1. ZrO2 (space group P42/nmc), interstitial Ar, with the pure elements as reservoirs: rev-vdW-DF2 with HSE06 band edges (remark: a lower state may be missing; not checked against measurements) formation energy with Fermi level in mid gap 7.09 eV, most stable charge with Fermi level in mid gap 0.00 e
2. ferroelectric LiNbO3 (space group R3c, No. 161), Mg-on-Li substitution, with the pure elements as reservoirs: rev-vdW-DF2 with HSE06 band edges (remark: not checked against measurements) formation energy with Fermi level in mid gap -1.90 eV, most stable charge with Fermi level in mid gap 1 e
3. A-type La2O3, Na interstitial defect, with the pure elements as reservoirs: hybrid DFT (HSE06) (remark: a lower state may be missing; not checked against measurements) formation energy with Fermi level in mid gap 0.82 eV, most stable charge with Fermi level in mid gap 1 e, formation energy with Fermi level at valence band top (charge +1) -1.82 eV
4. anatase TiO2, Ba-on-Ti substitution, with the pure elements as reservoirs: rev-vdW-DF2 with HSE06 band edges (remark: not converged with the cell's size; not checked against measurements) formation energy with Fermi level in mid gap 7.26 eV, most stable charge with Fermi level in mid gap 0.00 e
5. periclase (MgO), Cl-on-O substitution, with the pure elements as reservoirs: rev-vdW-DF2 with HSE06 band edges (remark: not checked against measurements) formation energy with Fermi level in mid gap 4.56 eV, most stable charge with Fermi level in mid gap 1 e
6. sinoite (Si2ON2), W interstitial defect, with the pure elements as reservoirs: rev-vdW-DF2 with HSE06 band edges (remark: a lower state may be missing; not checked against measurements) formation energy with Fermi level in mid gap 7.35 eV, most stable charge with Fermi level in mid gap 0.00 e
7. HfZrO4 (space group Cmmm, No. 65), Ti-on-Zr substitution, with the pure elements as reservoirs: r²SCAN with HSE06 band edges (remark: not checked against measurements) formation energy with Fermi level in mid gap 1.42 eV, most stable charge with Fermi level in mid gap 0.00 e
8. cubic BAs (space group F-43m), C on B's site, with the pure elements as reservoirs: r²SCAN with HSE06 band edges (remark: not checked against measurements) formation energy with Fermi level in mid gap 2.80 eV, most stable charge with Fermi level in mid gap 1 e
9. α-Si3N4 (space group P31c, No. 159), Hf-on-Si substitution, on the 6c site with 4 N neighbours at a mean 1.74 Å, with the pure elements as reservoirs: rev-vdW-DF2 with HSE06 band edges (remark: not converged with the cell's size; not checked against measurements) formation energy with Fermi level in mid gap 0.55 eV, most stable charge with Fermi level in mid gap 0.00 e
10. bixbyite In2O3, Br-on-O substitution, with the pure elements as reservoirs: hybrid DFT (HSE06) (remark: not checked against measurements) formation energy with Fermi level in mid gap 2.68 eV, most stable charge with Fermi level in mid gap 1 e, formation energy with Fermi level at valence band top (charge +1) 1.38 eV
11. tetragonal PbTiO3, Si-on-Pb substitution, with the pure elements as reservoirs: rev-vdW-DF2 with HSE06 band edges (remark: not checked against measurements) formation energy with Fermi level in mid gap -1.09 eV, most stable charge with Fermi level in mid gap 2 e
12. B3 AlP, Mg-on-Al substitution, with the pure elements as reservoirs: rev-vdW-DF2 with HSE06 band edges (remark: not checked against measurements) formation energy with Fermi level in mid gap 0.89 eV, most stable charge with Fermi level in mid gap -1 e
13. hexagonal InN, P-on-N substitution, with the pure elements as reservoirs: hybrid DFT (HSE06) (remark: an unsure finite-size correction; not checked against measurements) formation energy with Fermi level in mid gap 0.30 eV, most stable charge with Fermi level in mid gap 0.00 e, formation energy with Fermi level at valence band top (charge 0) 0.30 eV
14. wurtzite CdS (space group P63mc, No. 186), Co-on-Cd substitution, with the pure elements as reservoirs: hybrid DFT (HSE06) (remark: a hybrid suits this metal reservoir poorly; not checked against measurements) formation energy with Fermi level in mid gap -0.28 eV, most stable charge with Fermi level in mid gap 0.00 e, formation energy with Fermi level at valence band top (charge 0) -0.28 eV